Calculations on Pr2CoGaO6 (space group R-3, No. 148) with r2SCAN+U yield a B0 of 201 GPa.
With r²SCAN, we obtain for CaPd2Si2 (space group I4/mmm, No. 139) a B0 of 114 GPa.